Within r2SCAN+rVV10 with HSE06 band edges, PtTeSe on ZrSSe is found to have a barrier height for electrons going from ZrSSe to PtTeSe of 0.374 eV.